DFT results

1. reaction Ti(HN(CH3)2)(N(CH3)2)2(NH2)(Cp)* → Ti(N(CH3)2)2(NH2)(Cp)* + HN(CH3)2* on N/Ti-terminated TiN(100): optB88-vdW//rev-vdW-DF2 (remark: this method puts whole depositions too far uphill) ΔrE for separately adsorbed species -1.67 eV
2. MoI₂(a) + H(a) → MoI(a) + HI(a) on Mo₃Si(110) (Si-terminated): RPBE//rev-vdW-DF2 (remark: this method puts whole depositions too far uphill) ΔrE for separately adsorbed species 1.11 eV
3. the reaction BH2F* → BHF* + H* on Rh(211): optB88-vdW//rev-vdW-DF2 (remark: not checked against measurements) ΔrE for separately adsorbed species 0.42 eV
4. CH₃C(O)CCHC(CCH)CH(CH)CH₂* → CH₃C(O)CCHC(CCH)CH(C)CH₂* + H* on Ru(10-15): optB88-vdW//rev-vdW-DF2 (remark: not checked against measurements) ΔrE for separately adsorbed species -0.08 eV
5. decomposition of adsorbed Mo(C₆H₆)(CO)₃ to adsorbed Mo(C₆H₆)(CO)₂ and adsorbed CO on Mo(110) with 11.4 preadsorbed O atoms per nm², slab cell with a surface area of 1.75 nm²: RPBE//rev-vdW-DF2 (remark: this method puts whole depositions too far uphill; the layer rearranges into a higher form than its reference, and a lower one may exist; the layer has a lower arrangement that the search missed) ΔrE for separately adsorbed species -0.91 eV
6. splitting of adsorbed CHCHCH into adsorbed CHCCH and one hydrogen adatom on the silicon-terminated (10-11) plane of hexagonal MoSi₂: RPBE//rev-vdW-DF2 (remark: not checked against measurements) ΔrE for separately adsorbed species 0.13 eV
7. clean W(110), reaction OctSH → C8H17S* + H* (OctSH = 1-octanethiol), in-plane cell area 1.48 nm²: optB88-vdW//r2SCAN+rVV10 (remark: not checked against measurements) energy change from isolated reactants to adsorbed products, surface annealed -3.76 eV
8. a-SiO₂ with an OH site density of 4.1 sites/nm², reaction O-H* + Ru(EtCp)(NC4H4) → O-Ru(EtCp)* + pyrrole (Ru(EtCp)(NC4H4) = (ethylcyclopentadienyl)(pyrrolyl)ruthenium), in-plane cell area 1.45 nm²: rev-vdW-DF2//r2SCAN+rVV10 (remark: not checked against measurements; one patch of a glass that a learned potential made; the slab has a lower form) ΔE, separated reactants → adsorbed products -0.68 eV, ΔE, separated reactants → separated products 0.71 eV, ΔEr for non-interacting reactants going to non-interacting products, with the surface annealed 0.53 eV, energy required to desorb the gaseous product 1.38 eV
9. amorphous SiOCN with 11% H (modelled as Si40O40N18C10H14), reaction Si-N + H2 → Si-H + H-N of one molecule with one Si-N bond, lowest found in a search over such bonds: rev-vdW-DF2 on r2SCAN+rVV10 geometries (remark: the same calculation in r2SCAN+rVV10 missed its lab check on reaction energies; the glass is a bond-switching model) energy of reaction from the separated gas molecule and glass, negative when energetically favored -0.13 eV
10. a-HfO₂ with an OH site density of 6.7 sites/nm², reaction O-H* + Hf(MeCp)2Me(OMe) → O-Hf(MeCp)2Me* + MeOH (Hf(MeCp)2Me(OMe) = methoxo(methyl)bis(methylcyclopentadienyl)hafnium) at a full inhibitor layer of butylphosphonic acid (bound by BuPO3H2 + OH* → PC4H10O3* + H2O; 3.3 per nm²), less one molecule per cell,, in-plane cell area 1.19 nm²: r2SCAN+rVV10 (remark: not checked against measurements; a product has no bond to the surface, and might desorb; one patch of a glass that a learned potential made) ΔE, separated reactants → adsorbed products -0.40 eV, ΔE, separated reactants → separated products 0.21 eV
11. breakdown of SiH(CH₃)₂ already adsorbed on copper (111) into SiHCH₃* and CH₃*: rev-vdW-DF2 (remark: not checked against measurements) ΔrE for separately adsorbed species 0.88 eV
12. splitting of adsorbed SiHCl₂ into adsorbed SiHCl and one chlorine adatom on the silicon-terminated (210) face of HfSi (axis lengths b < c < a): optB88-vdW//rev-vdW-DF2 (remark: not checked against measurements) ΔrE for separately adsorbed species -0.32 eV
13. otherwise H-covered Si(001)-2×1, strained by −1.5% in its plane, reaction Cl* + H* → HCl(g) (recombinative desorption) at neighbouring atoms of two dimers in one row (Si-Cl and Si-H), 2.29 nm² cell: rev-vdW-DF2//r2SCAN+rVV10 (remark: not checked against measurements) reaction energy to the separated products 3.12 eV
14. a-SiC:H with 42 at.% H (modeled as Si₄₀C₄₄H₆₀), reaction Si-Si + H2O → Si-OH + H-Si of one molecule with one Si-Si bond, representative site, bond length 2.41 Å, first shell of attacked Si: 3 C + 1 Si, first shell of leaving Si: 3 C + 1 Si at 100°, 104°, 118° to the bond: r2SCAN+rVV10 (remark: this method missed its lab check on reaction energies; the glass is a bond-switching model) energy of reaction from the separated gas molecule and glass, negative when energetically favored -0.30 eV
15. Mo(NH)Cl₂* dissociation to MoNCl₂* and H* on the Mo/N termination of β-Mo₂N(001): RPBE//rev-vdW-DF2 (remark: this method puts whole depositions too far uphill) ΔrE for separately adsorbed species -0.16 eV
16. bond-breaking step that turns adsorbed CH₃CHCH₂N(CH₃)CH₃ into adsorbed CH₃CCH₂N(CH₃)CH₃ plus hydrogen adatom on Ni/Si-terminated NiSi(111): optB88-vdW//rev-vdW-DF2 (remark: not checked against measurements) ΔrE for separately adsorbed species -0.09 eV
17. surface step Al(Me-amd)(CH₃)₂* → Al(CH₃)₂* + Me-amd* on the Al/Co-terminated CoAl(110) surface, Me-amd: N,N'-dimethylacetamidinate: RPBE//rev-vdW-DF2 (remark: this method puts whole depositions too far uphill; a bond is so stretched that an adsorbate may be little more than its pieces) ΔrE for separately adsorbed species -0.20 eV
18. reaction Ir(EtCp)(cod)* → Ir(cod)* + (EtCp)* on Ir(111), cod: 1,5-cyclooctadiene: rev-vdW-DF2 (remark: this method puts whole depositions too far uphill) ΔrE for separately adsorbed species -2.85 eV
19. *SiCl₃I → *SiCl₃ + *I on NiSi₂(111) (Si-terminated): rev-vdW-DF2 (remark: not checked against measurements) ΔrE for separately adsorbed species -1.21 eV
20. reaction TiCpCl3* + H* → TiCl3* + CpH* on Si-terminated C49-TiSi2(021) (axes a < c < b): rev-vdW-DF2 (remark: this method puts whole depositions too far uphill; the surface itself rearranges) ΔrE for separately adsorbed species -0.56 eV
21. elementary step CH₃CH₂CH₂CH₂* + * → CH₃CH₂CH₂CH* + H* on tetragonal WSi₂(112) with Si termination: rev-vdW-DF2 (remark: not checked against measurements) ΔrE for separately adsorbed species 0.41 eV
22. the reaction Ta((CH3)3CN)(N(CH3)2)* → Ta(N(CH3)2)* + (CH3)3CN* on N-terminated ε-TaN(10-11): optB88-vdW//rev-vdW-DF2 (remark: this method puts whole depositions too far uphill) ΔrE for separately adsorbed species 0.30 eV
23. surface reaction SiI* + H* → HI* + Si* on the Co/Si-terminated CoSi(100) surface: RPBE//rev-vdW-DF2 (remark: not checked against measurements) ΔrE for separately adsorbed species 1.11 eV